First-principles data

crystal  space group  case  theory  remark  result
In-Ga-O in the amorphous phase (In:Ga at. ratio 3:1)  -  Ga atom (bonded to 4 O; 3.90 Å from the defect) at an O vacancy holding two H (charge +2; as one H on metal and a hydroxyl; the missing O was bonded to 3 In and 1 Ga; nearest metals In at 2.1 Å, Ga at 2.2 Å, In at 2.2 Å, In at 2.5 Å and In at 3.4 Å)  r2SCAN meta-GGA  not checked against measurements; a learned potential made the glass; without the cell's charged background, about 0.2 eV higher per unit of positive charge; with the core hole its sign may differ  initial-state Ga 1s core-level binding energy shift relative to the Ga average in the defect-free film 0.18 eV; Ga 1s binding energy shift in the initial-state approximation, relative to the same atom without the defect 0.24 eV
solid V(C11H16N)2 (C11H16N has SMILES CN1CCC(c2ccc[cH-]2)CC1)  -  molecular solid, space group: P1̄, formula units per primitive cell: 2  rev-vdW-DF2  this method missed its lab check on differences between like compounds; this functional's sublimation energies depend on the pseudopotentials  sublimation energy at 0 K without ZPE 155.8 kJ mol⁻¹; sublimation enthalpy at 298 K, estimated as the static lattice energy magnitude minus 2RT 150.8 kJ mol⁻¹; E_coh (relative to isolated molecules at the in-crystal geometry) 164.8 kJ mol⁻¹; molecular relaxation energy (gas-phase minimum minus isolated molecule at its crystal geometry) -9.0 kJ mol⁻¹
β-Si3N4(0001) with 6.0 NH2 and 6.0 NH per nm²  -  etch step (*N)2GeF2 + HF(g) → (*N)GeF3···*NH (HF adding across the Ge-N back bond; once the site has reacted with 1 HF; Ge in place of the reacting Si atom; the site also has a dative bond to *NH2), 1.50 nm² cell  transition-state theory on RPBE//r2SCAN+rVV10  r2SCAN+rVV10 missed its lab check on barriers  base-10 logarithm of the forward rate per unoccupied site in s⁻¹, from the gas at 1 Torr, 250 °C -1.5; base-10 logarithm of the forward rate per unoccupied site in s⁻¹, from the gas at 1 Torr, 600 °C -0.1; log10 of the first-order rate constant in s⁻¹ for reaction of the adsorbed reactant at 25 °C -3.3; log10 of the first-order rate constant in s⁻¹ for reaction of the adsorbed reactant at 250 °C 3.4; log10 of the first-order rate constant in s⁻¹ for reaction of the adsorbed reactant at 600 °C 7.0
(001) facet of CuCl₂  -  top Cu atom (originally bonded to 4 Cl) carrying 1 OiPr (the surface has 1 Cl fewer), 1.67 nm² supercell  r2SCAN+rVV10  a lower magnetic state may exist  Cu Bader charge 1.06 e; combined Bader charge of the ligands -0.49 e; outward displacement Δz of the copper atom 0.24 Å; minimum Cu-surface bond length 2.28 Å; no. of Cu-surface bonds left 3
diamond (C)  -  substitutional O impurity, total magnetic moment 0 μB for q = +2 and 1 μB for q = +1  HISS  this method missed its lab check  (2+/+) CTL above the VBM 0.47 eV; (2+/+) CTL below the CBM 5.55 eV
aqueous-phase [Pt(NH₂OH)(OH)(H₂O)₂]+  -  square planar, singlet, ligand bound by 1 amine N, protonated at O on N; ligand, in any protonation state: hydroxylamine  ωB97M-V/SMD//B3LYP-D4 with no outer waters  -  highest occupied orbital eigenvalue εH -9.658 eV; lowest unoccupied MO energy (orbital may be spatially diffuse) 0.629 eV; solvation free energy (continuum model) -335.4 kJ mol⁻¹; dipole moment (origin at the center of mass) 8.52 D
β-Ga2O3  C2/m  Be on Ga's site next to Ca on Ga's site, charge -1, at a 4-fold site of Ga and a 6-fold site of Ga, C1 symmetry, atom: the defect's Be, with 4 O as neighbours  RPBE at r2SCAN's lattice  -  highest single-atom vibrational wavenumber with all other atoms frozen 647 cm^-1
AlN (P63mc) with Tl on 2.78% of the Al sites (1.3×10²¹ cm⁻³)  -  periodic array of neutral dopants, at the undoped r2SCAN lattice, no spin-orbit coupling  HSE06 on r2SCAN geometries  not checked against measurements  doped-to-undoped conduction band velocity ratio at the filling level for one electron per dopant, corrected for supercell band folding 0.93; Bloch character of the unfolded conduction band at the filling level for one electron per dopant atom 83 %; Tl-projected weight of the conduction band at the EF expected for one electron per dopant 5.0 %; projection of the pristine host conduction band onto the atom the dopant replaces, at the Fermi energy assuming one electron per dopant 1.8 %